Calculations on Li2S [Pnma] with HSE yield a calculated direct gap Eg^dir of 5.18 eV.

Calculations on tetragonal MnGeO₄ [#109] with r²SCAN+U yield a calculated VBM–CBM gap of 1.24 eV.

Calculations on orthorhombic MgBF₆H [#67] with r²SCAN+rVV10 yield a heat of formation of -2.95 eV per atom.

With r²SCAN+rVV10, we obtain for tetragonal strontium rhodium silicide SrRhSi [#129] a volume of 24.3 Å³ per atom.

Calculations on tetragonal ordered In₀.₂Ga₀.₈As₀.₈P₀.₂ [#82] with r²SCAN yield a calculated VBM–CBM gap of 0.99 eV.

Calculations on hexagonal Zr₅Pb₃ intermetallic [#193] with r²SCAN yield a net magnetization of 0.00 μB per atom.

With r²SCAN+U, we obtain for cubic Ni₂GeO₄ [#227] a volume of 10.0 Å³ per atom.

Calculations on triclinic manganese hafnium tantalum oxide Mn₂Hf₃Ta₂O₁₃ [#1] with GGA-PBE yield a heat of formation of -2.78 eV per atom.

Calculations on Y2Ta3Si4 [P21/c] with GGA-PBE yield a heat of formation of -0.77 eV per atom.

Calculations on cubic PtGaAl intermetallic [#216] with GGA-PBEsol yield a heat of formation of -0.73 eV per atom.

Experiment gives Rb2Si2O5 (amorphous) a shear modulus of 13.9 GPa. Calculations on monoclinic Rb₂Si₂O₅ [#14] with r²SCAN+rVV10 yield a shear elastic modulus of 13 GPa and an E of 34 GPa.

With r²SCAN+U, we obtain for Mn2V3O8 [C2/m] a net magnetization of 0.00 μB per atom.

With r²SCAN+rVV10, we obtain for triclinic rubidium lead chromium oxide Rb₃PbCr₂O₄ [#1] (remark: the magnetic order is undecided) a net magnetization of 0.15 μB per atom.

With r²SCAN+rVV10, we obtain for orthorhombic NO₃Br [#19] a heat of formation of -0.08 eV per atom.

In the lab, MnSe (α, Fm-3m) shows a formation enthalpy of -0.9027 eV/atom (298.15 K, weighted average of high-temperature measurements, vapour pressure and emf). With r²SCAN, we obtain for cubic manganese selenide MnSe [#218] a heat of formation of -0.73 eV per atom.

As measured, CrO2H (bracewellite, Pnma) has a density of 4.47 g/cm³ (single crystal). Calculations on cubic CrO₂H [#205] with r²SCAN+rVV10 yield a mass per unit volume of 4.80 g/cm³, an energy relative to competing phases of 92 meV atom⁻¹ and an atomization energy per atom of 4.84 eV per atom.